HfZrTi2O8 in Pm, P substituting for O (site 7 of 8), 1 in 16 by r²SCAN -> calculated largest Eg near the Fermi energy 1.289 eV, calculated HOMO-LUMO gap 1.289 eV
Ge3Si3N8 in R3, C substituting for N (next to 3 Ge), 1 in 16 by PBE -> lattice parameter a 9.551 Å, lattice parameter c 5.785 Å, average bond length at the dopant site (3 nearest neighbors) 1.884 Å, relative change in mean atomic volume 1.089 %
trigonal In3GaN4 in P3m1, O on the N site (site 2 of 4), 1 in 16 by PBEsol -> lattice parameter a 3.449 Å, lattice parameter c 11.29 Å, average bond length at the dopant site (4 nearest neighbors) 2.143 Å, relative change in mean atomic volume 0.482 %
tetragonal Pd2CoCuIn8 in P422 by PBEsol -> average volume per atom 19.3 Å³/atom
(100) orthorhombic ZrTiSi2 surface in Pmn2_1, 7.4 Å film by PBE (remark: doubtful: it includes the strain energy of another functional's geometry) -> surface energy σ 1.91 J m⁻²
trigonal Hf3S5Se in P3m1, Ta on the Hf site (site 3 of 3), 1 in 12 by r²SCAN+D3(BJ) (remark: doubtful: the moment doesn't fit the electron count, so bands are partly filled on this k-mesh) -> net spin magnetization integrated over the cell 0.508 Bohr magnetons, maximum local spin moment 0.263 Bohr magnetons
orthorhombic AuHg3SO in Pmm2 by PBE+D3(BJ) -> crystallographic density Dx 10.89 g/cm3, average nearest-neighbour interatomic distance 2.276 Å, lattice parameter a 6.720 Å, unit cell dimension b 7.650 Å, lattice parameter c 5.022 Å, mean separation ⟨d⟩ between oxygen and its 2 closest neighbors 2.101 Å
Sc2Ge2S5 in P-3m1, sheet, 1 layer by LDA -> effective mass of electrons 0.25 mₑ
cubic TiH in Fm-3m, neutral H interstitial, 54-atom cell, H-rich by rSCAN (remark: doubtful: it includes the strain energy of another functional's geometry) -> formation enthalpy -0.45 eV
(100) monoclinic Zn2Al5 surface in C2/m, 4.7 Å film by PBE -> surface energy σ 0.80 J m⁻²
(11-20) rhombohedral CuGaSTe surface in R3m, 4.0 Å film by PBEsol -> average nearest-neighbour interatomic distance 2.303 Å, geometric slab thickness excluding atomic radii 2.398 Å, minimum nearest-neighbour distance 2.196 Å
BiSb3Se2Te4 in Cm, sheet, 2 layers by r²SCAN+D3(BJ) (remark: doubtful) -> CBM depth below vacuum 4.37 eV